Calculated properties

Hf$_{2}$S$_{2}$SeTe [P3m1] | DFT (LDA) | DOS within ~0.2 eV of E$_{F}$ 0.461 states/eV per atom
Na4HgAs2 [R-3m] | PET-OMat-S (machine-learned potential) (remark: without LO-TO splitting) | highest optical phonon frequency at Γ 217 1/cm
PtSn$_{4}$ [Ccce], ε_[001] = +3%, uniaxial | PET-MAD-S 1.6 (machine-learned potential) | E(ε) − E(0) 5.035 meV/atom | longitudinal stress in uniaxial tension (+) or compression (−) 2.284 GPa
GeSi$_{5}$ [P3m1] | DFT-PBE | atomic volume 20.9 Å3/atom